Calculated properties

MACE-MPA-0 (machine-learned potential) gives KZnHgGaSe4 in I-4 (remark: doubtful: the cell and its end members may not have kept one structure) a KZn2GaSe4–KHg2GaSe4 mixing energy (I-4 endmembers as reference) of 5.842 meV per atom.